crystal, symmetry, theory, n(In 5s) per atom summed over filled states, EF-referenced center of mass of the occupied In 5s partial DOS [eV], n(In 5p) per atom summed over filled states, EF-referenced center of mass of the occupied In 5p partial DOS [eV], n(Ge 4s) per atom summed over filled states, EF-referenced center of mass of the occupied Ge 4s partial DOS [eV]
Ge₂In₄Sr₃, C2/m, DFT-r2SCAN, 1.2, -6.07, 2.3, -2.85, 1.5, -8.62